Calculated properties

HSE06 gives CsK2As in Fm-3m a calculated minimum direct energy gap of 1.57 eV.
r²SCAN+rVV10 gives BiAlRuTe5 in P-3m1 a crystal density of 6.90 g cm⁻³, an energy above the lowest-energy combination of other phases of 164 meV per atom, an E_coh of 3.43 eV atom⁻¹ and a DOS(EF) of 0.22 per eV per atom.
r2SCAN predicts that TaV2Al in Fm-3m has a maximum local magnetic moment of 2.08 μ_B, a magnetisation μ0M of 0.00 T and an energy of the lowest non-ferromagnetic order relative to the ferromagnetic state of -378.6 meV per magnetic atom.
r²SCAN+rVV10 gives InSe in I4/m a shear modulus of elasticity of 11 GPa and a Young's modulus of 27 GPa.
r2SCAN gives Y2PtZrO6 in C2/m a net spin moment of 0.0 μB/atom.
r²SCAN+rVV10 predicts that Zn10Be3Te13 in R3 has a formation enthalpy of -0.5 eV atom⁻¹.
r2SCAN predicts that TiRuO4 in P2_1/c has a net spin moment of 0.0 μB/atom.
r2SCAN gives BaZrSnO5 in I-4m2 a net spin moment of 0.0 μB/atom.